SnNbScC in P6_3mc, hexagonal / r2SCAN / modulus of rigidity 85.7 GPa / elastic modulus 212 GPa / Poisson's ratio 0.24 / crystal density 6.70 g/cm³ / bulk modulus −V(∂P/∂V) 135 GPa / universal elastic anisotropy index 0.00
rubidium dihydrogen phosphite (RbH2PO3) in P2_1/c, monoclinic / r²SCAN with spin–orbit coupling / VB spin splitting 0.00 meV / α (VB spin splitting) 0.00 eV Å / magnitude of the conduction-band spin splitting 0.00 meV / conduction band spin splitting parameter αc 0.00 eV Å
Pd8Al in I4/mmm / r2SCAN / density of states at the Fermi level 1.16 per eV per atom
In2Zr8C3N3 in P-3m1, trigonal / r2SCAN / Zr 4d partial density of states at the Fermi level per eV per Zr atom 0.40 / In 5s partial density of states at the Fermi level per eV per In atom 0.021 / In 5p partial density of states at the Fermi level per eV per In atom 0.15 / C 2p partial density of states at the Fermi level per eV per C atom 0.036 / N 2p partial density of states at the Fermi level per eV per N atom 0.055
Rh4CrMo3 in I4/mmm, tetragonal / r2SCAN / average net Bader charge per Mo atom 0.67 e / average net Bader charge per Cr atom 0.79 e / average net Bader charge per Rh atom -0.70 e
C6H26N4O10S2 in P-1, triclinic / r²SCAN+rVV10 / average net Bader charge per C atom 0.29 e / average net Bader charge per H atom 0.34 e / average net Bader charge per O atom -1.40 e / average net Bader charge per N atom -1.17 e / average net Bader charge per S atom 4.05 e
VSe3 in P21/m / r²SCAN+rVV10 / density of states at the Fermi level 0.21 per eV per atom
ordered AgIn0.25Ga0.75 in Imm2, orthorhombic / r2SCAN / average Bader volume per Ag atom 19.4 Å^3 / average Bader volume per In atom 20.2 Å^3 / average Bader volume per Ga atom 17.2 Å^3